Calculated properties

Within LDA, an α-In2Se3 bilayer with inward-facing fourfold-coordinated sides along the AcBbA BcCaB → AcBbA CaAbC sliding path (at -1% biaxial strain, sites lettered from the bottom, anions in capitals) (remark: not checked against measurements) is found to have a 2D elastic constant C11 of one layer of 76.3 N/m and a 2D elastic constant C12 of one layer of 32.4 N/m.